First-principles data

MgCdSb2 (P21/c) by r²SCANh => theoretical band gap E$_{g}$ 1.1 eV